compound, space group, case, method, result
W, Im-3m, "solute Ru on the (110) surface, Ru adsorbed on the terrace of unreconstructed stepped (5 4 -1), with 11.6 Å terraces and step edges parallel to [1-11], one adatom every 8.2 Å along the step direction", DFT (PBEsol), perpendicular distance d⊥ above the bulk-terminated terrace 1.73 Å; shortest ruthenium-tungsten distance 2.39 Å
Al, Fm-3m, "adsorbed atomic F on the (111) surface, unreconstructed, with the B step (close-packed, with a triangular microfacet), on the vicinal (332) surface with terraces 13.1 Å wide, one F per 8.5 Å of step, with F in the terrace's middle, in an fcc hollow, bonded to 3 Al of the terrace", DFT (PBEsol), perpendicular distance d⊥ above the bulk-terminated terrace 1.21 Å; shortest fluorine-aluminum distance 1.91 Å
Ir, Fm-3m, "solute Mn on the (111) surface, unreconstructed stepped (332) surface, 12.5 Å wide terraces, close-packed B steps with triangular microfacets, one first-layer Ir at the terrace center replaced by Mn every 8.1 Å parallel to the step", DFT (PBEsol), perpendicular distance d⊥ above the bulk-terminated terrace -0.01 Å; shortest manganese-iridium distance 2.68 Å